{"compound": "La6BiAs3P2", "space_group": "C2/m", "method": "r2SCAN+rVV10", "ε″ (interband, 0.5 eV)": 7.6, "ε″ (interband, 0.75 eV)": 11, "ε″ (interband, 1 eV)": 10, "ε″ (interband, 1.25 eV)": 9.2, "ε″ (interband, 1.5 eV)": 9.0, "ε″ (interband, 2 eV)": 8.1}
{"compound": "MoGaAl4", "space_group": "Cmc21", "method": "r2SCAN meta-GGA", "ε″ (interband, 3 eV)": 28, "ε″ (interband, 5 eV)": 13}
{"compound": "C12H16AuS8", "space_group": "P1, #1", "method": "r2SCAN+rVV10", "ε″ (interband, 3 eV)": 0.67, "ε″ (interband, 5 eV)": 1.6}
{"compound": "calcium hexaboride (CaB6)", "space_group": "Pm-3m, #221", "method": "r2SCAN meta-GGA", "ε″ (interband, 0.5 eV)": 0.00, "ε″ (interband, 0.75 eV)": 0.00, "ε″ (interband, 1 eV)": 0.01, "ε″ (interband, 1.25 eV)": 0.01, "ε″ (interband, 1.5 eV)": 0.02, "ε″ (interband, 2 eV)": 0.12}
{"compound": "Zr6CoCu", "space_group": "I4/mmm, #139", "method": "r2SCAN meta-GGA", "ε″ (interband, 0.5 eV)": 92, "ε″ (interband, 0.75 eV)": 72, "ε″ (interband, 1 eV)": 55, "ε″ (interband, 1.25 eV)": 39, "ε″ (interband, 1.5 eV)": 30, "ε″ (interband, 2 eV)": 22}
{"compound": "ZnCo4S8", "space_group": "F-43m, #216", "method": "r2SCAN meta-GGA", "ε″ (interband, 0.5 eV)": 45, "ε″ (interband, 0.75 eV)": 11, "ε″ (interband, 1 eV)": 9.7, "ε″ (interband, 1.25 eV)": 7.7, "ε″ (interband, 1.5 eV)": 10, "ε″ (interband, 2 eV)": 10}
{"compound": "ZrCo3B", "space_group": "Pm-3m, #221", "method": "r2SCAN meta-GGA", "ε″ (interband, 3 eV)": 17, "ε″ (interband, 5 eV)": 8.8}
{"compound": "Zr4RhBi2", "space_group": "I4/mcm, #140", "method": "r2SCAN meta-GGA", "ε″ (interband, 0.5 eV)": 37, "ε″ (interband, 0.75 eV)": 40, "ε″ (interband, 1 eV)": 37, "ε″ (interband, 1.25 eV)": 28, "ε″ (interband, 1.5 eV)": 28, "ε″ (interband, 2 eV)": 19}
{"compound": "AgAu2GeSe4", "space_group": "I222", "method": "r2SCAN+rVV10", "ε″ (interband, 0.5 eV)": 20, "ε″ (interband, 0.75 eV)": 9.3, "ε″ (interband, 1 eV)": 3.9, "ε″ (interband, 1.25 eV)": 0.85, "ε″ (interband, 1.5 eV)": 1.4, "ε″ (interband, 2 eV)": 2.0}
{"compound": "La3Ni4As4", "space_group": "Immm, #71", "method": "r2SCAN meta-GGA", "ε″ (interband, 3 eV)": 10, "ε″ (interband, 5 eV)": 9.1}
{"compound": "Ba2InGa7", "space_group": "P-4m2", "method": "r2SCAN meta-GGA", "ε″ (interband, 0.5 eV)": 51, "ε″ (interband, 0.75 eV)": 35, "ε″ (interband, 1 eV)": 21, "ε″ (interband, 1.25 eV)": 25, "ε″ (interband, 1.5 eV)": 27, "ε″ (interband, 2 eV)": 26}
{"compound": "Sr2Pt4Ga3Sn", "space_group": "P-4m2", "method": "r2SCAN meta-GGA", "ε″ (interband, 3 eV)": 6.6, "ε″ (interband, 5 eV)": 5.4}